Calculated properties

According to r2SCAN with semicore states, a Ga atom (bonded to 4 O at 1.81 to 1.91 Å) in amorphous In-Ga oxide (In:Ga = 1:5) (defect-free, quenched sample 4) (remark: such values missed their lab check; a learned potential made the glass) has a ⁷¹Ga NMR quadrupolar coupling parameter C_Q of -24.3 MHz.
At the HSE06 on r2SCAN geometries level, a Ga atom (neighbours O at 1.80, 1.81, 1.89 and 1.90 Å; nearest metal Ga at 3.02 Å; 3.24 Å from the defect) at interstitial H (charge +1; as a hydroxyl; nearest metals Ga at 2.6 Å, In at 2.7 Å, In at 2.7 Å, Zn at 3.2 Å and Ga at 3.2 Å) in a-In–Ga–Zn–O with cation ratio In:Ga:Zn = 2:3:1 (remark: such values missed their lab check; a learned potential made the glass; includes a lasting rearrangement of the glass) shows a ⁷¹Ga NMR quadrupolar coupling parameter C_Q of 23.6 MHz and a quadrupolar asymmetry of 0.67.
At the LAK on r2SCAN geometries level, a Ga atom (bonded to 5 O at 1.86 to 2.14 Å) in amorphous Ga-Zn mixed oxide with a molar Ga-to-Zn ratio of 1:1 (defect-free, melt-quenched sample 4) (remark: such values missed their lab check; a learned potential made the glass) shows a ⁷¹Ga NMR quadrupolar coupling parameter C_Q of 12.7 MHz.
According to LAK on r2SCAN geometries, a Ga atom (bonded to 4 O; 3.09 Å from the defect) at interstitial H (charge +1; as a hydroxyl; nearest metals Ga at 2.5 Å, Ga at 2.5 Å, Ga at 2.6 Å, Ga at 2.8 Å and Ga at 2.8 Å) in glassy Ga<sub>2</sub>O<sub>3</sub> (remark: such values missed their lab check; a learned potential made the glass) has a ⁷¹Ga NMR quadrupolar coupling parameter C_Q of 6.7 MHz.